Computed values

Crystal & Method & Remark & Result \\
\hline
MoSi$_{2}$/Si(100), with interfacial N & r2SCAN with HSE06 band edges & this method failed its lab check & electron barrier 0.63 eV; hole barrier 0.49 eV \\
Co(0001)/tetragonal zirconia-structured ZrO$_{2}$(001) & r2SCAN+rVV10 with HSE06 band edges & - & electron barrier 1.31 eV \\
NbAl$_{3}$/InP(100) & r2SCAN with HSE06 band edges & this method failed its lab check & electron barrier 0.28 eV; hole barrier 1.06 eV \\
monolayer WS2 on Os(0001) & r2SCAN+rVV10 with HSE06 band edges & this method failed a lab check: a barrier's change between two contacts, against spectra & electron barrier 0.688 eV; hole barrier 1.379 eV \\
Ta/SiGe(110) & r2SCAN with HSE06 band edges & - & electron barrier 0.68 eV; hole barrier 0.35 eV \\
tetragonal ZrSiS(001) contact on rhombohedral NaInS$_{2}$(10-14) & r2SCAN+rVV10 with HSE06 band edges & this method failed a lab check: a barrier's change between two metals on one substrate & electron barrier 1.52 eV; hole barrier 1.29 eV \\
Ti$_{5}$Si$_{3}$/Ge(111) & r2SCAN with HSE06 band edges & - & electron barrier 0.53 eV; hole barrier 0.12 eV \\
hexagonal Ti$_{3}$Se$_{4}$(10-10) contact on hexagonal AlN(11-20) & r2SCAN+rVV10 with HSE06 band edges & this method failed a lab check: a barrier's change between two metals on one substrate & electron barrier 2.53 eV; hole barrier 3.11 eV \\